Computed values

Crystal	Space group	Method	Energy of formation [eV per atom]
Mn3Co2Ge5	C2	r²SCAN	-0.02
Zr9Ni9Al2Si7	P-6m2, hexagonal	r²SCAN	-0.80